DFT results

An O atom (bonded to 2 In and 2 Ga; 2.79 Å from the defect) at an O vacancy (charge 0; the missing O was bonded to 2 In and 1 Ga; nearest metals In at 1.7 Å, In at 2.1 Å, Ga at 2.4 Å, Ga at 3.1 Å and Ga at 3.4 Å) in melt-quenched amorphous InGaZnO4 (quench rate 270 K/ps) was studied in LAK on r2SCAN geometries (remark: such values missed their lab check; a learned potential made the glass; the structure isn't a minimum in HSE06), where its quadrupole coupling C_Q of ¹⁷O equals 1.96 MHz.